Compound & Space group & Method & Energy of mixing from BeHg3Te4 and BeHg3S4 in the P-43m structure [meV/atom] \\
\hline
rhombohedral BeHg$_3$TeS$_3$ & R3m & r2SCAN+SOC & 20.79 \\
BeHg3Te3S & R3m & optB88-vdW & 13.23 \\